With HSE06 ΔSCF on r2SCAN+rVV10 geometries, we obtain for a Zn atom (in C2H5Zn; bonded to C, and to Si of the surface) of the adsorbed product of the step Si-H* + ZnEt2 → Si-ZnEt* + C2H6 on Si0.5Ge0.5(100)-(2×1):H with one H per dimer atom (adsorption density 0.82 nm⁻²) (remark: not checked against measurements; one random arrangement of the alloy; the product may have lower forms) a core-level Zn 2p3/2 binding-energy shift (relative to Zn bonded to 2 C in gaseous ZnEt2) of -1.30 eV.
Calculations on a surface Zn atom (bonded to 3 O, and to S of the adsorbate; 1.4 Å below the adsorbate-free surface's top heavy atom) beside intact adsorbed H2S on hydroxylated wurtzite ZnO(0001) with a bridging OH density of 5.6 × 10¹⁴ cm⁻² (adsorption density 0.92 nm⁻²) with r2SCAN ΔSCF on r2SCAN+rVV10 geometries (remark: its lab check passed, but had no case like this; the slab has an unscreened polarization field; the slab's own field lowers the top's lines by roughly 0.2 eV against the substrate's; at best metastable, as a reacted form is lower; a bond of the surface opens) yield a core-level Zn 2p3/2 binding-energy shift (relative to the substrate's own line) of 0.45 eV and an initial-state part of the Zn 2p3/2 shift (relative to the substrate's own line) of 0.52 eV.
Calculations on a surface Zn atom (bonded to 3 S, and to N of the adsorbate; 0.2 Å below the adsorbate-free surface's top heavy atom) beside intact adsorbed pyridine on bare zinc-blende ZnS(110) (adsorption density 0.82 nm⁻²) with HSE06 ΔSCF on r2SCAN+rVV10 geometries (remark: its lab check passed, but had no case like this) yield a core-level Zn 2p3/2 binding-energy shift (relative to the substrate's own line) of -0.28 eV.
With r2SCAN ΔSCF on r2SCAN+rVV10 geometries, we obtain for a Zn atom (bonded to 2 C, and to 2 N of the surface) of intact adsorbed ZnEt2 on clean β-Si3N4(10-10) slab (adsorption density 0.76 nm⁻²) (remark: not checked against measurements; at best metastable, as a reacted form is lower) a core-level Zn 2p3/2 binding-energy shift (relative to Zn bonded to 2 C in gaseous ZnEt2) of -2.74 eV, an initial-state part of the Zn 2p3/2 shift (relative to Zn bonded to 2 C in gaseous ZnEt2) of -1.11 eV and a final-state (screening) part of the Zn 2p3/2 shift (relative to Zn bonded to 2 C in gaseous ZnEt2) of -1.63 eV.